Simulation summary

Al3As4In (P-43m, #215), Te_As, ordered phase of the alloy; r2SCAN; Q_Bader(Te), q = +1: -1.27 e